Calculations on the reaction O-H* + MoCp2H2 → O-MoH(C5H5)2* + H2 (MoCp2H2 = bis(cyclopentadienyl)dihydridomolybdenum) at a full inhibitor layer of (dimethylamino)trimethylsilane (bound by SiMe3(NMe2) + H* → SiC3H9* + C2H7N; 2.8 per nm²) on amorphous SiO2 film surface with an areal OH density of 4.1/nm² (1.45 nm² cell, gas at 10 Pa) with transition-state theory on ωB97M-V//r2SCAN+rVV10 (remark: not checked against measurements; from a constrained structure, not a true saddle; one patch of a glass that a learned potential made; the slab has a lower form; with estimated vibrations) yield a lg(r_net / s⁻¹) per site, competing pathways excluded, T = 150 °C of -36.5, a lg(r_net / s⁻¹) per site, competing pathways excluded, T = 250 °C of -29.6 and a lg(r_net / s⁻¹) per site, competing pathways excluded, T = 350 °C of -24.9.

With transition-state theory on r2SCAN+rVV10, we obtain for the reaction [C2H3O2]* + Ru(cymene)(chd) → [C2H3O2]Ru(cymene)* + chd (Ru(cymene)(chd) = (1,3-cyclohexadiene)(p-cymene)ruthenium) at a full inhibitor layer of acetic acid (bound by AcOH + NH2* → C2H3O2* + NH3; 4.3 per nm²), less one molecule per cell, on amorphous Si3N4 with 4.3×10¹⁴ cm⁻² NH2 and 4.3×10¹⁴ cm⁻² NH (1.16 nm² cell, gas at 10 Pa) (remark: not checked against measurements; from a constrained structure, not a true saddle; its edge-sharing tetrahedra may be unusually reactive; one patch of a glass that a learned potential made; the slab has a lower form; the true top may be higher; with estimated vibrations) a lg(r_net / s⁻¹) per site, competing pathways excluded, T = 150 °C of -28.1, a lg(r_net / s⁻¹) per site, competing pathways excluded, T = 250 °C of -22.9 and a lg(r_net / s⁻¹) per site, competing pathways excluded, T = 350 °C of -19.3.

Calculations on the reaction Mo(CO)6 → Mo(CO)5* + CO at a full inhibitor layer of butylphosphonic acid (bound by BuPO3H2 + OH* → PC4H10O3* + H2O; 5.4 per nm²) on amorphous Al2O3 film surface with an areal OH density of 7.2/nm² (1.11 nm² cell, gas at 10 Pa) with transition-state theory on HSE06-D3(BJ)//r2SCAN+rVV10 (remark: not checked against measurements; a structure isn't fully relaxed; from a constrained structure, not a true saddle; one patch of a glass that a learned potential made; the final products' energy is unknown; the reference layer relaxed to a lower form; the slab has a lower form; with estimated vibrations) yield a lg(r_net / s⁻¹) per site, competing pathways excluded, T = 150 °C of -147.7, a lg(r_net / s⁻¹) per site, competing pathways excluded, T = 250 °C of -119.6 and a lg(r_net / s⁻¹) per site, competing pathways excluded, T = 350 °C of -100.4.

With transition-state theory on optB88-vdW//r2SCAN+rVV10, we obtain for the reaction MoO2Cl2 → MoO2Cl* + Cl* at a full inhibitor layer of dichlorodimethylsilane (bound by SiMe2Cl2 → SiC2H6* + 2 Cl*; 2.0 per nm²), less one molecule per cell, on pristine W(110) (1.48 nm² cell, gas at 10 Pa) (remark: not checked against measurements; the product can fall back, so it assumes a further step that takes 1 s; with estimated vibrations) a lg(r_net / s⁻¹) per site, competing pathways excluded, T = 250 °C of -2.1, a lg(r_net / s⁻¹) per site, competing pathways excluded, T = 400 °C of -1.7 and a lg(r_net / s⁻¹) per site, competing pathways excluded, T = 550 °C of -1.4.

Calculations on the reaction Ru(tmm)(CO)3 → Ru(tmm)(CO)3* (between the inhibitors; Ru(tmm)(CO)3 = tricarbonyl(trimethylenemethane)ruthenium) at a full inhibitor layer of 1,2,4-triazole (bound by triazole → C2H3N3*; 3.8 per nm²), less one molecule per cell, on pristine Ru(0001) (1.57 nm² cell, gas at 10 Pa) with transition-state theory on optB88-vdW//r2SCAN+rVV10 (remark: not checked against measurements; from a constrained structure, not a true saddle; the inhibitors move aside, over an unknown barrier; the top may be a constrained point on the way into the layer; with estimated vibrations) yield a lg(r_net / s⁻¹) per site, competing pathways excluded, T = 150 °C of 3.8, a lg(r_net / s⁻¹) per site, competing pathways excluded, T = 250 °C of 3.1 and a lg(r_net / s⁻¹) per site, competing pathways excluded, T = 350 °C of 2.4.

Calculations on the reaction aniline → NHPh* + H* (by N-H scission) on monoclinic HfO2(001) after amination to coverages of 3.8 nm⁻² bridging NH2 and 3.8 nm⁻² bridging OH (1.06 nm² cell, gas at 10 Pa) with transition-state theory on ωB97M-V//r2SCAN+rVV10 (remark: r2SCAN+rVV10 missed its lab check on sticking probabilities; the product can fall back, so it assumes a further step that takes 1 s; the slab has a lower form; with estimated vibrations) yield a lg(r_net / s⁻¹) per site, competing pathways excluded, T = 150 °C of -8.1, a lg(r_net / s⁻¹) per site, competing pathways excluded, T = 250 °C of -9.2, a lg(r_net / s⁻¹) per site, competing pathways excluded, T = 350 °C of -9.9 and a lg(r_net / s⁻¹) per site, competing pathways excluded, T = 450 °C of -10.4.